DFT results

formula  functional  result
In dopant occupying Si site 4 in plane 3 of an amorphous Ti₀.₅₀Si₀.₅₀ contact to Si (1 Ti and 4 Si nearest neighbors, sample 23)  r²SCAN  ΔV on dopant incorporation 7.95 Å³; residual energy E_res after removing the dopant 0.00034 eV; magnitude of the residual volume change after removing the dopant 0.016 Å³
Se diffusion hop along the Si⁴⁺–N–Si⁴⁺ bridge, with N substituting for O, in model B of amorphous SiO₂ (across 1, Si–O–Si bond angle 114°)  HSE  defect formation energy relative to the atom in c-Si -0.805 eV; reaction energy of the hop -0.127 eV; migration barrier Em 0.641 eV
W Σ13(510) GB + B_i (site 1) + W vacancy (loose site)  PET-MAD (a learned potential)  segregation energy per defect -1.71 eV; grain boundary expansion 1.15 Å
Ge hopping along Si⁰-Si³⁺-CH2(for O) at a Si(110)/SiO2 interface, model D (entry 6: Si-Si 2.37 Å, Si-O-Si 125°)  PET-MAD (a learned potential)  reaction energy of the hop 0.353 eV; migration barrier Em 0.767 eV
σ-bond insertion of SiF(NH₂) into H₃Si–I  OrbMol (a learned potential, on PBE0 structures)  complex binding energy 10.03 kJ mol⁻¹; insertion barrier relative to separated reactants 49.86 kJ mol⁻¹; reaction energy ΔE -116.95 kJ mol⁻¹
a-SiO₂ model C O diffusion step at site 38 (path O-Si⁴⁺-O, Si-O-Si 127°/138°)  HSE  reaction energy of the hop 0.344 eV; migration barrier Em 1.36 eV
oxygen on a monolayer of Pb on Tl on Pb(111)  PET-MAD (a learned potential)  energy of adsorption of oxygen at 1/4 ML surface coverage -2.37 eV; differential O adsorption energy from 1/4 to 1/2 ML -2.61 eV; adsorption energy E_ads of the O added between 1/2 and 1 ML -3.03 eV; out-of-plane O vibration frequency at 1/4 monolayer 258 cm⁻¹
a-Ti₀.₅₀(Si,Ge)0.50/Si₀.₅Ge₀.₅ (wide contact sample 1, dopant: S on Ge, plane 2, site 3, NN: 2 Ge, 2 Si)  HSE06+SOC  dopant segregation energy referenced to the bulk -2.17 eV; change in electron Schottky barrier height -0.266 eV
a (10-14) grain boundary in Ru with its tight atom taken out  r²SCAN  segregation energy per defect -2.17 eV; grain boundary energy 2.19 J/m2; grain boundary expansion 0.288 Å; specific resistance 0.6218 fΩ m²
σ-bond insertion of Al(CH₃) into ClH₂Si–Br  CCSD(T) at the basis limit  complex binding energy 10.34 kJ mol⁻¹; insertion barrier relative to separated reactants 17.13 kJ mol⁻¹; reaction energy ΔE -186.62 kJ mol⁻¹
P hopping along O-Si⁴⁺-O at a Si(110)/SiO2 interface, model C (around 17: Si-O-Si 136° and 135°)  PET-MAD (a learned potential)  defect formation energy relative to the atom in c-Si 5.32 eV; reaction energy of the hop -2.23 eV
indium impurity occupying germanium site 3 in plane 2, surrounded by 2 Ge and 2 Si, at an amorphous Ti₀.₅₀(Si,Ge)0.50 contact on Si₀.₅Ge₀.₅ (sample 5)  r²SCAN (our DFT code, unrelaxed, spin orbit: False)  dopant segregation energy referenced to the bulk -0.654 eV; change in electron Schottky barrier height 0.495 eV
Σ3(111) grain boundary in Mo with O at interstitial site 1  r²SCAN (our DFT code, on a learned potential's structure, mesh ang: 32)  segregation energy per defect -2.44 eV; grain boundary energy -0.185 J/m2
carbon hopping along O-Si⁴⁺-O at the +4.6%-strained Si(110)/SiO₂ interface (model A, around site 8, Si-O-Si bond angles of 129° and 153°)  HSE  reaction energy of the hop -0.613 eV; migration barrier Em 1.91 eV
O/Rh(1 ML)/Pd/Ir(111) (ε = +6%)  the mean of r²SCAN and BEEF-vdW  energy of adsorption of oxygen at 1/4 ML surface coverage -2.70 eV; differential O adsorption energy from 1/4 to 1/2 ML -1.92 eV; ΔWF at 1/4 ML coverage 0.24 eV; out-of-plane O vibration frequency at 1/4 monolayer 374 cm⁻¹; ΔE for exchanging the top two layers in the presence of oxygen 0.008 eV atom⁻¹
substitutional B on Si site 1 of plane 4, with 4 Si nearest neighbors, in sample 1 of an amorphous Ti₀.₅₀Si₀.₅₀ contact to Si  r²SCAN  ΔV on dopant incorporation -12.5 Å³; residual energy E_res after removing the dopant 0.00048 eV; magnitude of the residual volume change after removing the dopant 0.0080 Å³
insertion reaction of Ga(CH₃) with the H₃CH₂Si–PH₂ σ bond  OrbMol (a learned potential, on PBE0 structures)  complex binding energy 10.44 kJ mol⁻¹; reaction energy ΔE -87.22 kJ mol⁻¹
2-fold supercell of the Σ11(113) grain boundary in copper with carbon replacing the host atom at the most spacious site  PET-MAD (a learned potential)  segregation energy per defect 0.328 eV; grain boundary energy 0.595 J/m2; grain boundary expansion 0.670 Å
As for Si in plane 1 (site 1, with 4 Si as neighbours) at a contact of amorphous Y0.33Si0.67 on Si, sample 4  HSE06+SOC  dopant segregation energy referenced to the bulk -0.683 eV; change in electron Schottky barrier height -0.261 eV
phosphorus impurity occupying germanium site 3 in plane 4, surrounded by 1 Ge and 3 Si, at an amorphous Ti₀.₅₀(Si,Ge)0.50 contact on Si₀.₅Ge₀.₅ (sample 6)  PET-MAD (a learned potential, unrelaxed)  dopant segregation energy referenced to the bulk -0.128 eV
As in a void of the film (site 3, with 2 Ti and 6 Si as neighbours) at a contact of amorphous Ti0.50Si0.50 on Si, sample 6  a tunnelling model on r²SCAN (VASP, relaxed)  log₁₀ of the contact resistance-area product in Ω·cm² -9.29
thallium hopping along O-Si⁴⁺-O at the +6.5%-strained Si(001)/SiO₂ interface (model A, around site 30, Si-O-Si bond angles of 161° and 154°)  PET-MAD (a learned potential)  reaction energy of the hop -3.90 eV; migration barrier Em 0.233 eV
germanium diffusion step along O-Si⁴⁺-O with the Si⁴⁺ replaced by Sn (around 12, 132° and 131° Si-O-Si angles) at a rough Si(001)–SiO₂ boundary  PET-MAD (a learned potential)  defect formation energy relative to the atom in c-Si 0.833 eV; reaction energy of the hop 1.05 eV
oxygen adlayer on Re(0001)  r²SCAN (our DFT code)  energy of adsorption of oxygen at 1/4 ML surface coverage -3.86 eV; differential O adsorption energy from 1/4 to 1/2 ML -3.83 eV; ΔWF at 1/4 ML coverage 0.14 eV; out-of-plane O vibration frequency at 1/4 monolayer 542 cm⁻¹